Computed values

Crystal  System  Theory  Remark  ¹⁷O C_Q [MHz]
am-InGaZnO₄  O atom (bonded to 2 In and 2 Ga; 2.80 Å from the defect) at an O vacancy holding one H (charge -1; as H on metal; the missing O was bonded to 2 Ga and 1 Zn; nearest metals In at 2.0 Å, In at 2.1 Å, In at 2.4 Å, Ga at 2.8 Å and Ga at 3.5 Å)  LAK on r2SCAN geometries  such values missed their lab check; a learned potential made the glass; it may ionize in a larger cell; metals trap two of the electrons, and in HSE06 such forms are almost never as stable as charge +1  -2.01